Computed values

HSE06 hybrid DFT predicts that Sr2CaAl (P4/mmm) has an average DOS within approximately ±0.2 eV of the Fermi level of 0.492 states/eV per atom and a mean magnitude of the group velocity on the Fermi surface of 4.429 10⁵ m/s.
r2SCAN meta-GGA predicts that tetragonal SrSi2 has an average DOS within approximately ±0.2 eV of the Fermi level of 0.285 states/eV per atom, a direction-averaged Drude plasma frequency of 3.568 eV, an in-plane Drude plasma frequency of 3.895 eV, an orientation-averaged ρλ product of 25.58 10⁻¹⁶ Ω m², a product of resistivity and electron mean free path in the ab plane of 21.97 10⁻¹⁶ Ω m² and a ρ_0λ along c of 38.11 10⁻¹⁶ Ω m².
M06-SX predicts that rock-salt ScS (Fm-3m) (-2.25% uniaxial strain along [001]) has an average DOS within approximately ±0.2 eV of the Fermi level of 0.366 states/eV per atom, a mean magnitude of the group velocity on the Fermi surface of 10.63 10⁵ m/s, a ΔE vs. the undeformed cell of 9.950 meV/atom and a uniaxial stress (tension positive) of -7.094 GPa.
LAK gives ScRhNiGa (F-43m) an average DOS within approximately ±0.2 eV of the Fermi level of 0.771 states/eV per atom and a mean magnitude of the group velocity on the Fermi surface of 3.698 10⁵ m/s.